Calculated properties

Q: What does HSE06 ΔSCF on r2SCAN+rVV10 geometries give for a surface C atom (bonded to 3 H, and to C of the adsorbate; 0.5 Å above the adsorbate-free surface's top heavy atom) beside reacted CO (turned into C2H3O (with CH3 from the slab, on Si)) on α-cristobalite SiO2(101) slab with 4.9 Si-bound CH3 per nm² of surface (adsorption density 0.61 nm⁻²) (remark: its lab check passed, but had no case like this; other products may be lower)?
A: The C 1s core ionization energy (relative to the vacuum level of the surface with no adsorbate, calibrated using one experimental peak) is 289.95 eV.